Calculations on CaPbMo2O8 (space group I-4) with r2SCAN yield a lattice constant a of 5.348 Å and a lattice constant c of 11.74 Å.

Calculations on substitutional phosphorus on the carbon site in trigonal Si3CGe2 (space group P3m1) (at a (0001) biaxial strain of +2.25% (ordered structure's axes), site fraction 1/4) with PBEsol yield a lattice constant a of 3.724 Å, a lattice constant c of 9.035 Å, a mean distance from the doped site to its nearest neighbour of 2.248 Å and a change in volume per atom of 0.451 %.

With PBEsol, we obtain for a 2D sheet of GeS a lattice constant a of 3.748 Å, a lattice constant b of 3.987 Å and a height between the outermost atoms of 2.405 Å.

Calculations on Sb substituting for Sn (site 6 of 6) in Sn3Ge5 (space group Pm) (8.33% Sb) with r2SCAN yield a lattice constant a of 6.034 Å, a lattice constant b of 4.272 Å, a lattice constant c of 17.09 Å, a mean distance from the doped site to its 4 nearest neighbours of 2.733 Å and a change in volume per atom of 0.929 %.

Calculations on substitutional bismuth on the germanium site (site 2 of 2) in monoclinic Ge3SiO8 (space group C2/m) (x_Bi = 11.1%) with PBEsol yield a lattice constant a of 8.813 Å, a lattice constant b of 5.789 Å, a lattice constant c of 4.446 Å, a mean distance from the doped site to its 6 nearest neighbours of 2.141 Å and a change in volume per atom of 4.841 %.

Calculations on monoclinic IrPt2PdSi4 (space group Pm) with PBE yield a lattice constant a of 5.560 Å, a lattice constant b of 3.579 Å and a lattice constant c of 6.044 Å.

With PBE+D3(BJ), we obtain for substitutional aluminum on the titanium site in trigonal TiSnSe4 (space group P-3m1) (+1% biaxial strain in the (0001) plane, 1/4 doping) a lattice constant a of 3.717 Å, a lattice constant c of 11.62 Å, a mean distance from the doped site to its 6 nearest neighbours of 2.577 Å and a change in volume per atom of -1.137 %.

Calculations on substitutional gallium on the zinc site in rhombohedral K4ZnP2 (space group R-3m) (at a (0001) biaxial strain of +3% (ordered structure's axes), site fraction 1/4) with PBEsol yield a lattice constant a of 5.745 Å, a lattice constant c of 25.67 Å and a change in volume per atom of 0.045 %.

Calculations on a 2D sheet of MoWP2Br2 with PBE yield a lattice constant a of 3.263 Å, a mean distance to the nearest neighbour of 2.503 Å, a height between the outermost atoms of 3.450 Å, a mean distance from Mo to its 6 nearest neighbours of 2.549 Å and a mean distance from W to its 6 nearest neighbours of 2.549 Å.

Calculations on substitutional sulfur on the phosphorus site in rhombohedral Zn2PBr (space group R3m) (at a (0001) biaxial strain of +1% (ordered structure's axes), site fraction 1/7) with PBE yield a lattice constant a of 4.025 Å, a lattice constant c of 21.88 Å, a mean distance from the doped site to its 4 nearest neighbours of 2.385 Å and a change in volume per atom of -0.222 %.

With PBEsol, we obtain for SrTaNO2 (space group Pmc21) a lattice constant a of 3.966 Å, a lattice constant b of 5.742 Å, a lattice constant c of 5.742 Å, a density of 7.990 g/cm³, a mean distance to the nearest neighbour of 2.081 Å and a shortest distance between two atoms of 1.903 Å.

With PBEsol, we obtain for monoclinic Ga2Al2GeO8 (space group C2/m) a lattice constant a of 11.93 Å, a lattice constant b of 2.955 Å, a lattice constant c of 9.296 Å, a density of 4.873 g/cm³, a mean distance to the nearest neighbour of 1.847 Å and a β of the conventional cell of 124.9 °.

With PBEsol, we obtain for substitutional carbon on the nitrogen site in orthorhombic Mn2Co2N (space group Cmmm) (1 of 5 replaced) a lattice constant a of 5.622 Å, a lattice constant b of 6.402 Å, a lattice constant c of 2.755 Å, a mean distance from the doped site to its 6 nearest neighbours of 1.901 Å and a change in volume per atom of 0.017 %.

Calculations on monoclinic Sb2GaP2As (space group Cm) with PBE+D3(BJ) yield a lattice constant a of 17.47 Å, a lattice constant b of 3.804 Å, a lattice constant c of 9.652 Å, a density of 4.666 g/cm³, a mean distance to the nearest neighbour of 2.482 Å and a β of the conventional cell of 92.35 °.

With PBE, we obtain for substitutional tin on the aluminum site (site 2 of 4) in triclinic GaAl2P3 (space group P1) (1 of 8 replaced) a lattice constant a of 3.937 Å, a lattice constant b of 6.412 Å, a lattice constant c of 10.34 Å, a mean distance from the doped site to its 4 nearest neighbours of 2.575 Å and a change in volume per atom of 2.411 %.

Calculations on monoclinic B4N3P (space group Cm) with PBE yield a lattice constant a of 9.114 Å, a lattice constant b of 2.734 Å and a lattice constant c of 4.794 Å.

With PBE, we obtain for tetragonal Al2PAs (space group P-4m2) a lattice constant a of 3.971 Å, a lattice constant c of 5.618 Å, a density of 2.996 g/cm³, a mean distance to the nearest neighbour of 2.418 Å and a mean distance from Al to its 4 nearest neighbours of 2.433 Å.

With r2SCAN+rVV10, we obtain for substitutional sulfur on the tellurium site (next to 6 Ge) in trigonal Sc2Ge2Te5 (space group P-3m1) (1 of 20 replaced) a lattice constant a of 4.148 Å, a lattice constant c of 17.01 Å, a mean distance from the doped site to its 6 nearest neighbours of 2.803 Å and a change in volume per atom of -1.483 %.

Calculations on substitutional potassium on the rubidium site in B1 RbF (1 of 16 replaced) with PBE yield a lattice constant a of 5.725 Å, a mean distance from the doped site to its 6 nearest neighbours of 2.792 Å and a change in volume per atom of -0.933 %.

Calculations on orthorhombic SrAg2ZrTe4 (space group Cmm2) with PBE yield a lattice constant a of 9.008 Å, a lattice constant b of 10.31 Å and a lattice constant c of 5.653 Å.

With PBE, we obtain for a sheet of Bi2Te3 a lattice constant a of 4.428 Å, a lattice constant b of 7.669 Å, a mean distance to the nearest neighbour of 3.120 Å, a height between the outermost atoms of 7.572 Å and a mean distance from Te to its 3 nearest neighbours of 3.149 Å.

With PBE, we obtain for rhombohedral Ti5CN4 (space group R-3m) a lattice constant a of 3.016 Å and a lattice constant c of 36.92 Å.

Calculations on Bi substituting for Sn in SnSi2 (space group F222) (under +1.6% of biaxial strain in the (110) plane, 25% Bi) with PBEsol yield a lattice constant a of 5.769 Å, a lattice constant b of 5.892 Å, a lattice constant c of 17.71 Å, a mean distance from the doped site to its 4 nearest neighbours of 2.704 Å and a change in volume per atom of 0.897 %.

Calculations on substitutional oxygen on the nitrogen site (site 3 of 3) in rhombohedral Sc4InN5 (space group R-3m) (x_O = 6.67%) with PBE yield a lattice constant a of 3.223 Å, a lattice constant c of 39.24 Å, a mean distance from the doped site to its 6 nearest neighbours of 2.308 Å and a change in volume per atom of -0.269 %.

Calculations on substitutional lead on the gallium site in diaspore-type HGaO2 (x_Pb = 12.5%) with PBEsol yield a lattice constant a of 10.02 Å, a lattice constant b of 3.054 Å, a lattice constant c of 4.519 Å, a mean distance from the doped site to its 6 nearest neighbours of 2.277 Å and a change in volume per atom of 6.109 %.

With PBE, we obtain for substitutional magnesium on the aluminum site in trigonal AlBN2 (space group P3m1) (1 of 9 replaced) a lattice constant a of 2.872 Å, a lattice constant c of 4.728 Å, a mean distance from the doped site to its 4 nearest neighbours of 1.944 Å and a change in volume per atom of 1.108 %.

With PBEsol, we obtain for substitutional zinc on the gallium site (site 2 of 3) in orthorhombic Ga3P2As (space group Cmc21) (x_Zn = 8.33%) a lattice constant a of 3.858 Å, a lattice constant b of 20.18 Å, a lattice constant c of 6.411 Å, a mean distance from the doped site to its 4 nearest neighbours of 2.370 Å and a change in volume per atom of -0.458 %.

With LDA, we obtain for Cd2Hg3ZnTe6 (space group Cm) a lattice constant a of 7.774 Å, a lattice constant b of 13.47 Å, a lattice constant c of 7.393 Å, a density of 7.110 g/cm³, a mean distance to the nearest neighbour of 2.710 Å and a β of the conventional cell of 90.02 °.

With r2SCAN+D3(BJ), we obtain for SnGeSSe3 (space group P3m1) a lattice constant a of 3.669 Å and a lattice constant c of 12.23 Å.

With PBEsol, we obtain for monoclinic Hf5VC2N4 (space group Cm) a lattice constant a of 10.50 Å, a lattice constant b of 3.186 Å and a lattice constant c of 8.954 Å.

With PBE, we obtain for Pb3ZrTi2O9 (space group Pmm2) a lattice constant a of 3.954 Å, a lattice constant b of 11.77 Å and a lattice constant c of 4.627 Å.

Calculations on W substituting for Hf in Ti2HfCN2 (space group P3m1) (1 in 4) with PBE yield a lattice constant a of 3.095 Å, a lattice constant c of 7.535 Å, a mean distance from the doped site to its 6 nearest neighbours of 2.207 Å and a change in volume per atom of -1.436 %.